Calculated properties

We ran HSE on Hf4RhPd (P4/mmm, No. 123) and found that its formation energy is -0.64 eV per atom.

We ran PET-OMat-S (machine-learned potential) on SrCaPd2Si2 (P4mm) and found that its elastic constant C44 is 30.90 GPa, its Poisson's ratio (Hill average) is 0.291, its longitudinal speed of sound in a polycrystal is 4.087 km/s, its transverse speed of sound in a polycrystal is 2.220 km/s and its elastic Debye temperature is 262.6 K.

We ran HSE on HgP2 (Pna21, No. 33) and found that its formation energy is -0.04 eV per atom.

When TiNbSnC (P63mc) is calculated with GGA-PBEsol, the formation energy is -0.69 eV per atom.

We ran LDA on Ta5Au (P2/m) and found that its density of states within about 0.4 eV of the Fermi level is 0.936 states/eV per atom.

We ran M08-SO on K2Li2ThO4 (C2/m, No. 12) (under biaxial strain of -1.5% in the (001) plane) and found that its calculated band gap is 6.89 eV.

We ran rVV10 on Hf3S2SeTe3 (R3, No. 146) and found that its lowest optical phonon at the zone centre (negative if imaginary) is 58.50 cm⁻¹.

When Au3Li (P4/mmm, No. 123) is calculated with GGA-PBEsol (remark: doubtful), the mean Fermi velocity is 10.04 10⁵ m/s.

When AuBiOSe (Cmme, No. 67) (constrained to the AuBiOS lattice) is calculated with OFR2, the calculated band gap is 0.00 eV.

We ran LAK on Ba3AlO (Pm-3m, No. 221) (constrained to the Ca3AlO lattice) and found that its density of states within about 0.2 eV of the Fermi level is 0.706 states/eV per atom.

When orthorhombic perovskite SrZrO3 (Pnma, No. 62) (+2% (001) biaxial strain, out-of-plane dimension fixed) is calculated with HISS, the calculated smallest direct gap is 6.013 eV.

We ran GGA-PBEsol on Ba2LuAgO4 (P4/mmm, No. 123) and found that its hole mass (harmonic mean over directions) is 0.812 m_e, its shear modulus (Hill average) is 23.85 GPa, its Young's modulus (Hill average) is 65.45 GPa, its elastic constant C11 is 180.4 GPa and its elastic constant C12 is 33.46 GPa.